Crystal & Space group & System & Method & Result \\
\hline
(1 0 0)-oriented chalcostibite CuSbS$_2$ surface & - & film 9.0 angstroms in thickness & r²SCAN & mean distance to the nearest neighbour 2.338 Å; distance between the film's outermost nuclei 7.867 Å; shortest distance between two atoms 2.183 Å \\
diamond cubic Si & Fd-3m & (001) surface, 8.2 Å film, hydrogen-capped & AM05 & electron affinity 3.65 eV \\
(1 0 1)-oriented NiMo surface & P4/nmm, No. 129 & film 10.9 angstroms in thickness & GGA-PBEsol & density of states within about 0.2 eV of the Fermi level 1.251 states/eV per atom \\
(1 1 0)-oriented Ca$_2$SrF$_6$ surface & Immm, No. 71 & film 9.8 angstroms in thickness & GGA-PBE & surface energy 0.34 J/m2 \\